DFT results

hydroxyl-covered wurtzite-type ZnO(0001) bearing 5.6 bridge-bonded OH groups per square nanometer, surface O atom (bonded to Zn, and to Ti of the adsorbate; 0.6 Å above the adsorbate-free surface's top heavy atom) beside the adsorbed product of the step O-H* + Ti(OiPr)4 → O-Ti(OiPr)3* + iPrOH, adsorbed at an areal density of 0.92/nm²; r²SCAN on r²SCAN+rVV10 geometries (remark: the slab has an unscreened polarization field; the product may have lower forms); Bader atomic charge q(O) in the electronic ground state: -1.11 e; O Bader charge (core-hole state, incl. hole charge): -0.69 e
hydroxylated α-Al2O3(0001) termination with 15.3 μ-OH/nm², surface O atom (bonded to H and 2 Al, and to Ni of the adsorbate; donating 2 H bonds to O; level with the adsorbate-free surface's top heavy atom; one of 2 alike) beside the adsorbed product of the step O-H* + NiCp2 → O-Ni(C5H5)* + CpH, adsorbed at an areal density of 0.73/nm²; r²SCAN on r²SCAN+rVV10 geometries (remark: the product may have lower forms); Bader atomic charge q(O) in the electronic ground state: -1.48 e; O Bader charge (core-hole state, incl. hole charge): -0.93 e; range of initial-state O 1s core-level shifts among like atoms (max − min): 0.22 eV
zircon-type HfSiO4, Ti_Hf-V_Hf complex, net charge -2 e; DFT-r2SCAN; Bader partial charge q on one oxygen atom lying 1.2 Å from the defect center: -1.31 e; Bader partial charge q on one oxygen atom lying 1.9 Å from the defect center: -0.77 e; O Bader charge averaged over 3 atoms located 2.6 Å from the center of the defect: -1.45 e; O Bader charge averaged over 2 atoms located 2.8 Å from the center of the defect: -1.44 e; Bader partial charge q on one oxygen atom lying 3.1 Å from the defect center: -1.45 e; Bader partial charge q on one oxygen atom lying 3.2 Å from the defect center: -0.86 e
hydroxylated monoclinic HfO2(-111) surface (2.3 terminal OH/nm², 2.3 bridging OH/nm²), O atom (in Br2HHfO; bonded to H and Hf, and to Hf of the surface) of the adsorbed product of the step O-HfBr3* + H2O → O-HfBr2(OH)* + HBr (earlier: HfBr4 binds at O-H and loses Br as HBr), adsorbed at an areal density of 0.76/nm²; r²SCAN on r²SCAN+rVV10 geometries (remark: the product may have lower forms); Bader atomic charge q(O) in the electronic ground state: -1.27 e; O Bader charge (core-hole state, incl. hole charge): -0.96 e; change in adsorbate Bader electron population from the ground state to the core-hole state (overestimates electron transfer): 0.26